First-principles data

tetragonal CuNa₂AsS₄ (I4̄2m) by PET-OMat-S (machine-learned potential) → lowest zone-centre optic mode frequency (negative when imaginary) 73.20 cm-1
hexagonal InTi₅ (P6̄2m), under biaxial strain of -1% in the (0001) plane by SevenNet-l3i5 (machine-learned potential) → lowest zone-centre optic mode frequency (negative when imaginary) 59.32 cm-1
tetragonal AlMg₂AgTe₄ (I4̄2m), at 1.5 GPa by DFT-PBEsol → lowest zone-centre optic mode frequency (negative when imaginary) 30.36 cm-1
Ca2PdNiZn (Imm2), at 20 GPa by PET-MAD-S 1.6 (machine-learned potential) → lowest zone-centre optic mode frequency (negative when imaginary) 118.2 cm-1
tetragonal AlPtRh₂ (P4/mmm) by DFT-PBEsol → lowest zone-centre optic mode frequency (negative when imaginary) 133.1 cm-1, phonon contribution to the basal-plane electrical resistivity at 300 K 13.75 micro-ohm cm, phonon-limited resistivity along the c axis at 300 K 11.61 micro-ohm cm, total EPC strength λ 0.386, electronic MFP λ_e (T = 300 K) 5.983 nm
rhombohedral ordered Mg₀.₅Hg₀.₅O (R3̄m), [11̄00] axis strained uniaxially by +1% by DFT-PBEsol → lowest zone-centre optic mode frequency (negative when imaginary) 128.5 cm-1
monoclinic SO₃ (P2₁/c), (010) in-plane biaxial strain of +3%, no out-of-plane cell relaxation by PET-OMAD-S+D3(BJ) (machine-learned potential) → lowest zone-centre optic mode frequency (negative when imaginary) 34.19 cm-1
triclinic In₃ZnAsTe₄ (P1) by DFT-r2SCAN → lowest zone-centre optic mode frequency (negative when imaginary) 54.75 cm-1